crystal	case	theory	remark	result
diamond (C)	Pt on a lattice site (PtC), charge -2, spin 1, about C3v symmetry, nucleus: C with 4 C at 1.54 to 1.57 Å, 2.91 Å from the atom with the most spin, mean of 6 alike	r2SCAN on HSE06 geometries	the ground state is unsure; in a test radical the isotropic part was over 25% off the all-electron value	¹³C Fermi contact term a 9.54 MHz; anisotropic ¹³C HFC A$_{aniso}$ (A∥ = A$_{iso}$ + 2A_aniso) 0.58 MHz
4H-SiC	Sc–As complex (ScSi–AsSi), 4H polytype, charge +1, spin 1/2, on the hexagonal site of Si and the quasi-cubic site of Si, about Cs symmetry, nucleus: C with 4 Si at 1.87 to 1.90 Å, 2.79 Å from the atom with the most spin, mean of 2 alike	DD-PBE0 on HSE06 geometries	-	¹³C Fermi contact term a 14.5 MHz; anisotropic ¹³C HFC A$_{aniso}$ (A∥ = A$_{iso}$ + 2A_aniso) 7.72 MHz; ∫(ρ↑ − ρ↓) dV over the atom's Voronoi cell 0.069 electrons